Simulation summary

MgZnGe (space group F-43m) by PET-OMAD-S (machine-learned potential) → E_form -0.08 eV/atom